Calculated properties

zinc oxide, oxygen vacancy defect, charge +1, spin 1/2, about C3v symmetry, nucleus: Zn with 3 O at 1.93 to 1.94 Å, with the most spin, mean of 3 alike; DD-PBE0 on HSE06 geometries (remark: this charge is never the stable one); quadrupole coupling constant of ⁶⁷Zn: 44.2 MHz; Voronoi spin population of the atom: 0.160 electrons